## AcLaTl2Se2S2 [P2/m, #10], applied [010]–[100] shear of +2.25%
r²SCAN results
calculated band gap: 2.2 eV

## Ga2GeTe [I-42d, #122]
HISS+SOC results
calculated band gap: 1.2 eV

## K4HCl2Br [P2/m, #10]
HSE06 results
calculated band gap: 4.8 eV

## Hg6S2SeTe3 [P3m1, #156]
HSE06 results
calculated band gap: 0.0 eV

## Mg5ZnO6 [Amm2, #38]
r2SCAN50 results
calculated band gap: 7.2 eV

## ZrPdSn [F-43m, #216], (111)-plane biaxial strain: +1%
evGW@r2SCAN results
calculated band gap: 0.7 eV

## LuInSe2 [R3m, #160]
HSE06 results
calculated band gap: 1.0 eV

## B12AsP [R3m]
HSE06 results
calculated band gap: 3.3 eV

## CdS [P42/mnm, #136], -3.6% strain along the [110] axis, no transverse cell relaxation
DD-r2SCANH+SOC results
calculated band gap: 2.9 eV
lab value: unstrained CdS (phase not stated): band gap = 2.4 eV (direct, bulk)

## BeNaAgSiSe4 [I-4, #82]
r2SCAN+D3(BJ) results
calculated band gap: 2.0 eV

## Ba2N2Br [C2/c, #15]
r2SCAN+SOC results
calculated band gap: 0.0 eV

## Li2LaO6I [R-3, #148], pressurized to 8 GPa
M05 results
calculated band gap: 6.3 eV

## AgCuZnSiSe4 [I-4, #82], (100)-plane biaxial strain: -1%
r2SCAN+SOC results
calculated band gap: 0.7 eV

## ordered LaNiGe0.5Si0.5 [P-6m2, #187]
PBEsol+U results
calculated band gap: 0.0 eV

## BeHg2ZnTe4 [R3m, #160], (10-10)-plane biaxial strain: +2.4%
HSE06 results
calculated band gap: 0.6 eV

## CaWO4 [I41/a, #88], applied [110]–[001] shear of +1.12%
HISS results
calculated band gap: 6.7 eV